DFT results

LaPt2Au3 [P6/mmm, no. 191] / r²SCAN / L* value: 81 / a* (CIELAB colour): -1 / CIE 1976 b* coordinate: 3 / chroma (C*ab): 3
Y2Sc2Si2C [I4/mmm, no. 139] / r²SCAN / L* value: 75 / a* (CIELAB colour): -1 / CIE 1976 b* coordinate: 6 / chroma (C*ab): 6
CaLaSb4 [Cmmm, no. 65] / r2SCAN+rVV10 / L* value: 80 / a* (CIELAB colour): 0.00 / CIE 1976 b* coordinate: 8 / chroma (C*ab): 8
Ba2Mg2Zn15 [R-3m] / r²SCAN / L* value: 89 / a* (CIELAB colour): 0.00 / CIE 1976 b* coordinate: 0.00 / chroma (C*ab): 0.00
La2Mg4NiPt [Amm2, no. 38] / r²SCAN / L* value: 83 / a* (CIELAB colour): -2 / CIE 1976 b* coordinate: 3 / chroma (C*ab): 4
Y4CNS2 [P2/m] / r²SCAN / L* value: 56 / a* (CIELAB colour): -4 / CIE 1976 b* coordinate: 0.00 / chroma (C*ab): 4
Ti3Pd4 [R-3, no. 148] / r²SCAN / L* value: 76 / a* (CIELAB colour): -2 / CIE 1976 b* coordinate: 4 / chroma (C*ab): 5
Sr6PdPt [Amm2, no. 38] / r2SCAN+rVV10 / L* value: 80 / a* (CIELAB colour): -1 / CIE 1976 b* coordinate: 16 / chroma (C*ab): 16
B2 MgTl / r²SCAN / L* value: 82 / a* (CIELAB colour): 35 / CIE 1976 b* coordinate: -11 / chroma (C*ab): 37
Y4PtAsTe2 [P2/m, no. 10] / r2SCAN+rVV10 / L* value: 61 / a* (CIELAB colour): -3 / CIE 1976 b* coordinate: -9 / chroma (C*ab): 9
HfNiRh2 [P4/mmm, no. 123] / r²SCAN / L* value: 76 / a* (CIELAB colour): -2 / CIE 1976 b* coordinate: -8 / chroma (C*ab): 8
AgRhTe4 [P2/m, no. 10] / r2SCAN+rVV10 / L* value: 80 / a* (CIELAB colour): 1 / CIE 1976 b* coordinate: 2 / chroma (C*ab): 2
MgInGaSn [F-43m, no. 216] / r²SCAN / L* value: 96 / a* (CIELAB colour): 0.00 / CIE 1976 b* coordinate: 0.00 / chroma (C*ab): 0.00
Mg4Pd15Zn [P4/mmm, no. 123] / r²SCAN / L* value: 81 / a* (CIELAB colour): 0.00 / CIE 1976 b* coordinate: -2 / chroma (C*ab): 2
Ni6Ge2As [P-62m] / r²SCAN / L* value: 80 / a* (CIELAB colour): 0.00 / CIE 1976 b* coordinate: 9 / chroma (C*ab): 9
ScPd4Ag3 [I4/mmm] / r²SCAN / L* value: 81 / a* (CIELAB colour): 0.00 / CIE 1976 b* coordinate: 1 / chroma (C*ab): 1
Sc2TiIr3 [Cmmm, no. 65] / r²SCAN / L* value: 74 / a* (CIELAB colour): 4 / CIE 1976 b* coordinate: 3 / chroma (C*ab): 5
Ca2Zn4GaSi3 [P-4m2, no. 115] / r²SCAN / L* value: 75 / a* (CIELAB colour): 1 / CIE 1976 b* coordinate: -6 / chroma (C*ab): 6
La8Zn2Ga [C2/m, no. 12] / r²SCAN / L* value: 85 / a* (CIELAB colour): 0.00 / CIE 1976 b* coordinate: 0.00 / chroma (C*ab): 0.00
YAg4Au [F-43m] / r²SCAN / L* value: 80 / a* (CIELAB colour): -3 / CIE 1976 b* coordinate: 5 / chroma (C*ab): 6
Y3SbSe2 [Immm, no. 71] / r2SCAN+rVV10 / L* value: 49 / a* (CIELAB colour): -5 / CIE 1976 b* coordinate: -12 / chroma (C*ab): 13
LaCuIn [P-62m, no. 189] / r²SCAN / L* value: 81 / a* (CIELAB colour): -2 / CIE 1976 b* coordinate: 5 / chroma (C*ab): 5
Mg4Ru2GeSi [P-6m2, no. 187] / r²SCAN / L* value: 75 / a* (CIELAB colour): 1 / CIE 1976 b* coordinate: 6 / chroma (C*ab): 6
Mg4Au2Zn [R-3m] / r²SCAN / L* value: 90 / a* (CIELAB colour): -4 / CIE 1976 b* coordinate: -4 / chroma (C*ab): 6
TbRhIn [P-62m, no. 189] / r²SCAN / L* value: 75 / a* (CIELAB colour): -1 / CIE 1976 b* coordinate: -6 / chroma (C*ab): 6
Mg6ZnIn [P4/mmm, no. 123] / r²SCAN / L* value: 94 / a* (CIELAB colour): 3 / CIE 1976 b* coordinate: 0.00 / chroma (C*ab): 3
SrPdSnSb [Cmcm, no. 63] / r2SCAN+rVV10 / L* value: 78 / a* (CIELAB colour): 1 / CIE 1976 b* coordinate: 9 / chroma (C*ab): 9
Nb14WAl [P4/mmm] / r²SCAN / L* value: 81 / a* (CIELAB colour): 5 / CIE 1976 b* coordinate: 4 / chroma (C*ab): 6
Ag5SeF4 [I4/m, no. 87] / r²SCAN / L* value: 43 / a* (CIELAB colour): -1 / CIE 1976 b* coordinate: -1 / chroma (C*ab): 2
Sr2MgCu3Sn4 [P-4m2] / r²SCAN / L* value: 69 / a* (CIELAB colour): 6 / CIE 1976 b* coordinate: -5 / chroma (C*ab): 8
UB2C [R-3m, no. 166] / r²SCAN / L* value: 73 / a* (CIELAB colour): 2 / CIE 1976 b* coordinate: 3 / chroma (C*ab): 3
Cu7ZnSi2 [I4/mmm, no. 139] / r²SCAN / L* value: 91 / a* (CIELAB colour): -5 / CIE 1976 b* coordinate: 22 / chroma (C*ab): 23